Computed values

According to DFT-HSE06, a substitutional niobium impurity at the tantalum site in a sheet of Hf2TaSSe5 (site fraction 1/5) (remark: doubtful: the cells may differ in a second way, such as a distortion that only some of them made, so their differences needn't come from the stated change) has a density of states within about 0.4 eV of the Fermi level of 0.236 states/eV per atom.
According to r²SCAN+D3(BJ), a neutral vacant tantalum site in Ti3TaN (Pm-3m) (calculated in a cell of 40 atoms) has a density of states within about 0.4 eV of the Fermi level of 0.661 states/eV per atom.
According to rVV10, neutral vanadium on the molybdenum site (site 1 of 2) in VMo2NbS8 (Cm) (calculated in a cell of 24 atoms) has a density of states within about 0.4 eV of the Fermi level of 0.600 states/eV per atom, a spin polarisation near the Fermi level of -5.17 %, a net spin moment of the cell of 1.71 μB and a largest spin moment on one atom of 0.481 μB.
At the DFT-HSE06 level, Pt2In3 (P-3m1) shows a density of states within about 0.4 eV of the Fermi level of 0.207 states/eV per atom.
According to rVV10, a substitutional cobalt impurity at the gallium site in hexagonal GaTe (site fraction 1/16) has a density of states within about 0.4 eV of the Fermi level of 0.147 states/eV per atom, a spin polarisation near the Fermi level of -3.09 %, a net spin moment of the cell of 2.003 μB and a largest spin moment on one atom of 1.670 μB.
At the r²SCAN+D3(BJ) level, neutral carbon at an interstitial site in TiV3O6 (R3m) (calculated in a cell of 30 atoms) (remark: doubtful) shows a density of states within about 0.4 eV of the Fermi level of 0.319 states/eV per atom, a spin polarisation near the Fermi level of 3.89 %, a net spin moment of the cell of 0.334 μB and a largest spin moment on one atom of 1.603 μB.
According to GAM, Sn4S3SeTe4 (P3m1) has a density of states within about 0.4 eV of the Fermi level of 0.287 states/eV per atom.
According to DFT-PBEsol, a substitutional lead impurity at the indium site (12-fold site) in YbCoIn5 (P4/mmm) (site fraction 1/20) (remark: doubtful: the average over energy may be far from the value at the Fermi level itself, and can even change the other way) has a density of states within about 0.4 eV of the Fermi level of 1.303 states/eV per atom.
According to DFT-r2SCAN, a neutral vacant zirconium site in Zr4FeCo (I422) (calculated in a cell of 24 atoms) has a density of states within about 0.4 eV of the Fermi level of 0.992 states/eV per atom.
According to DFT-PBEsol, TiNbZnSn (Pmmm) has a density of states within about 0.4 eV of the Fermi level of 0.526 states/eV per atom.
At the GAM level, neutral titanium on the strontium site (site 2 of 2) in Sr3NbTi2O9 (P-3m1) (calculated in a cell of 30 atoms) shows a density of states within about 0.4 eV of the Fermi level of 0.276 states/eV per atom.
At the HISS level, Sc2ZrPd3 (P4/mmm) shows a density of states within about 0.4 eV of the Fermi level of 0.631 states/eV per atom.